Q: What does ωB97X-D3(BJ) give for gaseous NI⁻ (quartet, in loosely held pieces, anion of: nitrogen monoiodide)?
A: The N–I distance is 3.095 angstrom.